Calculated properties

With PBEsol, we obtain for Sc4Sb3S in Cmmm a formation energy from the elements of -1.2 eV/atom. With PET-MAD-S 1.6 (machine-learned potential), we obtain for the Nb-Ag-Hg compound Nb6AgHg3 in Amm2 a formation energy from the elements of 0.1 eV/atom. Calculations on the yttrium tantalum carbide Y2Ta2C3 in C2/m with PBEsol yield a formation energy from the elements of -0.6 eV/atom. With PBEsol, we obtain for NbW8 in I4/mmm a formation energy from the elements of 0.0 eV/atom. With PBEsol, we obtain for the hafnium copper germanide Hf3Cu4Ge2 in P-62m a formation energy from the elements of -0.5 eV/atom. With HSE06, we obtain for the Pt-Pd compound Pt3Pd7 in C2/m (remark: doubtful: it includes the strain energy of another functional's geometry) a formation energy from the elements of 0.0 eV/atom. With PET-OMAD-S (machine-learned potential), we obtain for the Be-Hf-Zr compound Be8HfZr3 in Fmmm a formation energy from the elements of -0.2 eV/atom. With PBEsol+D3(BJ), we obtain for GeC2Sn3Si2 in P1 (remark: doubtful: it includes the strain energy of another functional's geometry) a formation energy from the elements of 0.4 eV/atom. Calculations on Co5Ga6 in Immm with PBEsol yield a formation energy from the elements of -0.3 eV/atom. Calculations on SrMgPdAg in R3m with r2SCAN-L (remark: doubtful: it includes the strain energy of another functional's geometry) yield a formation energy from the elements of -0.4 eV/atom. Calculations on the iron silicide Fe2Si in P-62m with r²SCAN yield a formation energy from the elements of -0.2 eV/atom. Experiment gives Fe2Si (phase not stated) a formation enthalpy of -77.9 kJ/mol. With PET-MAD-S 1.6 (machine-learned potential), we obtain for Mg2Pd3Sb in P-3m1 a formation energy from the elements of -0.7 eV/atom. With LDA, we obtain for CsKLi2TiSe4 in P2 (remark: doubtful: it includes the strain energy of another functional's geometry) a formation energy from the elements of -1.3 eV/atom. Calculations on the tin telluride Sn2Te3 in Pnma with vdW-DF3-opt2 yield a formation energy from the elements of -0.2 eV/atom. Calculations on the molybdenum tungsten iron silicide MoWFe6Si4 in I4/mmm with MS2 (remark: doubtful: it includes the strain energy of another functional's geometry) yield a formation energy from the elements of -0.2 eV/atom. Calculations on LiFeSnPbO6 in R3 with SCAN (remark: doubtful: it includes the strain energy of another functional's geometry) yield a formation energy from the elements of -1.6 eV/atom. Calculations on the cesium tungsten bromide Cs2WBr6 in Fm-3m with rVV10 (remark: doubtful: it includes the strain energy of another functional's geometry) yield a formation energy from the elements of -1.4 eV/atom. Experiment gives it a formation enthalpy of -1132 kJ/mol (single crystal, 298 K). With SevenNet-l3i5 (machine-learned potential), we obtain for CdZn2HgTe4 in I-4 a formation energy from the elements of -0.4 eV/atom. With HSE06, we obtain for Cd3Se2Te in Imm2 a formation energy from the elements of -0.7 eV/atom. Calculations on the Fe-Co-Ni compound FeCo5Ni12 in Cmmm with r²SCAN yield a formation energy from the elements of 0.0 eV/atom. Calculations on the lithium yttrium lutetium sulfide Li2YLuS4 in I-4m2 with MS0 yield a formation energy from the elements of -2.0 eV/atom. Calculations on the Zr-Pt-Zn compound ZrPtZn in P-62m with r²SCAN yield a formation energy from the elements of -0.9 eV/atom. With PBEsol, we obtain for Cd2In2O5 in R3m a formation energy from the elements of -1.3 eV/atom. Calculations on Rh2O3(II)-type Fe2O3 with HSE06 (remark: doubtful: it includes the strain energy of another functional's geometry) yield a formation energy from the elements of -1.6 eV/atom. Measurements on Fe2O3 (R-3c) find a formation enthalpy of -825.5 kJ/mol (298 K).